Calculated properties

Compound & Case & Method & Remark & Result \\
\hline
a-InGaZnO₄ (low density, 5.53 g/cc) & Ga atom (bonded to 5 O; 3.52 Å from the defect) at an O vacancy holding two H (charge +2; as one H on metal and a hydroxyl; the missing O was bonded to 1 In and 2 Ga; nearest metals Ga at 1.7 Å, In at 2.2 Å, Ga at 2.5 Å, Zn at 3.0 Å and Ga at 3.5 Å) & HSE06 on r²SCAN geometries & such values missed their lab check; a learned potential made the glass & C_Q(⁷¹Ga) -26.1 MHz \\
α-cristobalite SiO2(101) with 4.9 single silanols per nm² & surface O atom (bonded to Si, and to Zr of the adsorbate; 0.1 Å below the adsorbate-free surface's top heavy atom) beside reacted Zr(NEtMe)4 (turned into C12H34N4Zr (with H2 from the slab, on O)), coverage 0.61 per nm² & HSE06 ΔSCF on r²SCAN+rVV10 geometries & its lab check passed, but had no case like this; other products may be lower & O 1s BE (vs. E_vac of the adsorbate-free surface, one-point calibration to experiment) 536.62 eV; O 1s binding energy shift relative to the substrate peak -1.33 eV \\